r²SCAN gives Ga2O3 (space group C2/m) (β-gallia-type structure, axes b < c < a, β = 104°, in uniaxial strain normal to (001), lateral lattice held) a length of the most stretched Ga–O bond at 0% tensile strain of 2.078 Å, a length of the most stretched Ga–O bond at 1.2% tensile strain of 2.089 Å, a length of the most stretched Ga–O bond at 3% tensile strain of 2.104 Å, a length of the most stretched Ga–O bond at 6% tensile strain of 2.135 Å, a length of the most stretched Ga–O bond at 7.5% tensile strain of 2.158 Å and a length of the most stretched Ga–O bond at 9% tensile strain of 2.178 Å.